We ran ωB97X-D3(BJ) on gaseous VCl3(OtBu)⁻ (triplet, anion of: (tert-butoxo)trichlorovanadium) and found that its V–Cl interatomic distance (central atom to ligand) is 2.269 Å, its d(V–O) is 1.802 Å, its narrowest Cl–V–Cl angle is 108 deg, its θ<sub>max</sub>(Cl–V–Cl) is 110 deg, its smallest chlorine–vanadium–oxygen angle is 108 deg and its θ<sub>max</sub>(Cl–V–O) is 113 deg.